Simulation summary

With mBJ, we obtain for KNCO (R3m) a calculated VBM–CBM gap of 8.26 eV.
With DFT (r2SCAN), we obtain for Y4Al5Zn (Amm2) an average volume per atom of 22.3 Å3/atom.
Calculations on Sr2ZrO2Se2 (I4/mmm) with DFT-LDA (remark: without LO-TO splitting) yield a highest Γ-point phonon frequency of 455 1/cm.
With SOGGA, we obtain for Hg2Cd3S4Te (R3m) (+0.75% biaxial strain in the (10-10) plane) a total energy per atom referenced to zero strain of 0.436 meV per atom and a direction-averaged in-plane stress σip (positive for tension) of 0.487 GPa.
With DFT (PBEsol), we obtain for Hg3ZnSTeSe2 (Amm2) an E_form of -0.23 eV atom⁻¹.
With DFT (r2SCAN), we obtain for Hf4Pt4Zn3Cd (P-1) (+2.4% (010) biaxial strain, out-of-plane dimension fixed) an average nearest-neighbor distance of 2.707 Å, a d_min(Zn–first shell) of 2.624 Å and a distance from zinc to the furthest atom in its first coordination sphere of 3.359 Å.
Calculations on HfZrSbAs (P3m1) with PET-OMat-S (machine-learned potential) yield an average volume per atom of 22.3 Å3/atom.
With DFT (PBEsol), we obtain for NaAlSTe (I212121) an average volume per atom of 26.7 Å3/atom.
With DFT (PBEsol), we obtain for Pd9Ni2Au (P4/mmm) (12 GPa) a density of states within about 0.4 eV of the Fermi energy of 1.439 states/eV per atom, an electron spin polarization in an energy window around EF of -29.81 %, a largest on-site spin moment of 0.784 μ_B, a magnetocrystalline anisotropy energy (positive for an easy axis) of 0.000 meV per atom, a magneto-crystalline anisotropy energy (MAE) per volume (positive values favour an easy axis) of 0.005 MJ/m³ and an orbital moment of the most magnetic element of 0.094 μ_B.
With r²SCAN+D3(BJ), we obtain for CH6N3O4Re (P-1) (4 GPa) a median optical excitation energy of 8.151 eV.
With DFT-LDA, we obtain for ordered GeS0.5Se0.5 (R3m) an average volume per atom of 21.5 Å3/atom.
Calculations on Zr3SSe3Te2 (P3m1) (-1.2% (0001) biaxial strain) with r²SCAN+D3(BJ) yield an average volume per atom of 26.3 Å3/atom.
Calculations on Ti2CoIrGe2 (Pmc21) with DFT (r2SCAN) yield a cell parameter a of 3.835 Å, a b lattice parameter of 7.200 Å, a unit cell dimension c of 6.263 Å, a crystallographic density Dx of 9.450 g/cc and an average nearest-neighbor distance of 2.466 Å.
Calculations on metallic rhodium (Fm-3m) (-1% [110] uniaxial strain) with GFN1-xTB (tight binding) yield a total energy per atom referenced to zero strain of 0.892 meV per atom and a uniaxial stress (+ tensile, − compressive) of -2.413 GPa.
Calculations on C6H4F8N2O6 (P-1) (+1.6% (100) biaxial strain) with HISS yield a calculated VBM–CBM gap of 7.34 eV.
Calculations on nickel dichloride (P21/c) with r²SCAN+rVV10 yield a Voigt–Reuss–Hill shear modulus of 11.84 GPa, an E_VRH of 30.90 GPa and a Hill-averaged Poisson ratio of 0.305.
With DFT (PBEsol), we obtain for Cd2CrAl3O8 (R-3m) an E_form of -2.35 eV atom⁻¹.
With DFT (r2SCAN), we obtain for Si4CSn3 (Cm) (1.5 GPa) a calculated VBM–CBM gap of 0.00 eV.
Calculations on Co5Pd2 (Immm) (spin-polarized, FM) with GAM yield a density of states within about 0.4 eV of the Fermi energy of 1.020 states/eV per atom, an electron spin polarization in an energy window around EF of -74.62 % and a largest on-site spin moment of 1.944 μ_B.
Calculations on TiFePd2 (I4/mmm) with HSEsol yield a density of states within about 0.2 eV of the Fermi energy of 0.411 states/eV per atom, an electron spin polarization in an energy window around EF of -19.58 %, a Voigt–Reuss–Hill shear modulus of 79.28 GPa, an E_VRH of 207.9 GPa, an elastic modulus C11 of 234.7 GPa and an elastic modulus C12 of 162.4 GPa.
Calculations on In2Sb2Al3As7 (R3m) with DFT (PBEsol) yield an average volume per atom of 27.2 Å3/atom.
With MS0, we obtain for ZrNiSi3 (Cmmm) (remark: doubtful: it includes the strain energy of another functional's geometry) an E_form of -0.49 eV atom⁻¹.
Calculations on Nb3CoNi2Si3 (P3m1) (on the lattice of Hf3CoNi2Si3) with BLYP (remark: doubtful: the average over energy may be far from the value at the Fermi level itself, and can even change the other way) yield a density of states within about 0.2 eV of the Fermi energy of 0.547 states/eV per atom.
With r²SCAN+D3(BJ), we obtain for Sn2Pt2S6TeSe (P1) an average volume per atom of 22.2 Å3/atom.